Computed values

- Ca2SnO4 (Pbam, orthorhombic): r²SCAN+rVV10 density 4.84 g/cm³, energy above competing phases -25 meV/atom, cohesive energy 5.54 eV/atom
- Ti3Ta2C4 (C2/m, monoclinic): r²SCAN shear modulus 156 GPa, Young's modulus 382 GPa
- W2N (P63/mmc): PBEsol bulk modulus 377 GPa
- BeAl2SiN4 (I-4, tetragonal): HSE06+D3 net magnetic moment 0.00 μB/atom
- Zr3TiO8 (I-42m, tetragonal), Sb substitutional on Ti: the study of a defect (r²SCAN, along one configuration coordinate) width of the defect's emission band at half its height, at 300 K 0.65 eV, defect's Huang-Rhys factor 16.0
- Ti2CN (R-3m, rhombohedral): r²SCAN+rVV10 bulk modulus 286 GPa
- SmNi2Sn2 (P4/nmm, tetragonal), (211) surface, spin-unpolarized: r²SCAN work function 4.05 eV
- Ba2Pd3P3 (Immm, orthorhombic): r²SCAN density 6.86 g/cm³, energy above competing phases 35 meV/atom, cohesive energy 4.26 eV/atom, states at Fermi level 0.32 per eV per atom
- Tl2Pt2O7 (Fd-3m, cubic): HSE06 theoretical least direct gap 1.93 eV
- Fe3B2 (Cmmm): r²SCAN formation energy -0.23 eV/atom
- Bi17Sc6O33(BO3) (P1, triclinic): r²SCANh formation energy -1.89 eV/atom
- Ge3P4 (P-43m, cubic): G0W0 with spin-orbit coupling theoretical band gap 0.84 eV
- ZrNbTe4 (C2/m, monoclinic), (100) surface: r²SCAN work function 4.81 eV
- BiSb24As7S48 (Cm): r²SCAN+D4 bulk modulus 24 GPa
- HfTi2C2 (R-3m, rhombohedral), He interstitial: r²SCAN binding energy of one added He atom -1.64 eV, volume that one added He atom takes up 4.1 Å³, change of the cell's net moment with one He atom added 4.42 μB
- DyPdCd2 (Cmcm, orthorhombic): r²SCAN (remark: 4f moments left out) net magnetic moment 0.00 μB/atom
- AgInSnSe4 (I-4, tetragonal): r²SCAN+rVV10 density 5.61 g/cm³, energy above competing phases 6 meV/atom, cohesive energy 3.34 eV/atom
- W3B2 (P4/mbm, tetragonal): r²SCAN elongation of the equilibrium shape 1, flatness of the equilibrium shape 1.06, mean surface energy of the equilibrium shape 2.95 J/m², formation energy of a 5 nm particle -0.011 eV per atom, sphericity of the equilibrium shape 0.95
- InV2O5 (Cmcm, orthorhombic): r²SCAN shear modulus 65 GPa, Young's modulus 173 GPa
- In4GeTe4 (I-4): HSE06 theoretical band gap 1.30 eV
- AlZr4N3 (P63/mmc), no spin: r²SCAN density 6.34 g/cm³, cohesive energy 6.67 eV/atom, states at Fermi level 0.244 per eV per atom
- Hf4NbN5 (P-6m2, hexagonal): r²SCAN net magnetic moment 0.00 μB/atom
- YAl3N4 (Cm, monoclinic): r²SCAN, over all directions mean electron effective mass 0.30 m_e
- La5PSe4 (R-3m, rhombohedral): r²SCAN+rVV10 volume 28.0 Å³/atom